{"formula": "tetragonal MnNiF₈", "sg": "P4̄2₁m", "xc": "r2SCAN+rVV10", "largest atom-resolved magnetic moment [μB]": 2.27, "μ0M [T]": 0.00, "energetic preference for ferromagnetism over the lowest-lying alternative ordering [meV per magnetic atom]": -3}
{"formula": "Sm5NiBi2", "sg": "I4/mcm", "xc": "DFT (r2SCAN)", "remark": "4f moments left out; the magnetic order is undecided", "largest atom-resolved magnetic moment [μB]": 0.25, "μ0M [T]": 0.06, "magnitude of the spin polarization at the Fermi level [%]": 14}
{"formula": "trigonal NiCs₅As₂", "sg": "P3̄m1", "xc": "DFT (r2SCAN)", "largest atom-resolved magnetic moment [μB]": 1.06, "μ0M [T]": 0.00, "magnitude of the spin polarization at the Fermi level [%]": 0.00, "energetic preference for ferromagnetism over the lowest-lying alternative ordering [meV per magnetic atom]": -4}
{"formula": "Na3BaMo4O12", "sg": "Im-3", "xc": "DFT (r2SCAN)", "remark": "the magnetic order is undecided", "largest atom-resolved magnetic moment [μB]": 0.10, "μ0M [T]": 0.04, "magnitude of the spin polarization at the Fermi level [%]": 8, "energetic preference for ferromagnetism over the lowest-lying alternative ordering [meV per magnetic atom]": 3}
{"formula": "tetragonal Ta₈Al₈Nd₃Sr₁₃O₄₈", "sg": "I4̄", "xc": "DFT (r2SCAN)", "remark": "4f moments left out", "largest atom-resolved magnetic moment [μB]": 0.14, "μ0M [T]": 0.03, "magnitude of the spin polarization at the Fermi level [%]": 47}
{"formula": "Co₃W₂Si Laves phase", "xc": "DFT (r2SCAN)", "remark": "the magnetic order is undecided", "largest atom-resolved magnetic moment [μB]": 0.23, "μ0M [T]": 0.13, "magnitude of the spin polarization at the Fermi level [%]": 16, "energetic preference for ferromagnetism over the lowest-lying alternative ordering [meV per magnetic atom]": 3}
{"formula": "orthorhombic FeB₄", "sg": "Pnnm", "xc": "DFT (r2SCAN)", "remark": "the magnetic order is undecided", "largest atom-resolved magnetic moment [μB]": 0.13, "μ0M [T]": 0.06, "magnitude of the spin polarization at the Fermi level [%]": 58, "energetic preference for ferromagnetism over the lowest-lying alternative ordering [meV per magnetic atom]": 1.8}
{"formula": "hexagonal CoSc₆Sb₂", "sg": "P6̄2m", "xc": "DFT (r2SCAN)", "largest atom-resolved magnetic moment [μB]": 1.08, "μ0M [T]": 0.20, "magnitude of the spin polarization at the Fermi level [%]": 39, "energetic preference for ferromagnetism over the lowest-lying alternative ordering [meV per magnetic atom]": 64}